{"formula": "ordered Lu₃Al₀.₅Ga₀.₅N", "sg": "Fm3̄m", "xc": "HSE06", "formation energy [eV per atom]": -1.02}
{"formula": "GaAuO₃", "sg": "Cmmm", "xc": "r²SCAN", "volume [Å³ per atom]": 11.5}
{"formula": "Cs₂K₂BeBi₂", "sg": "R3̄m", "xc": "optB88-vdW", "calculated smallest direct gap [eV]": 0.501}
{"formula": "Hf₃S₅Te", "sg": "P31m", "xc": "rVV10", "bulk modulus [GPa]": 33}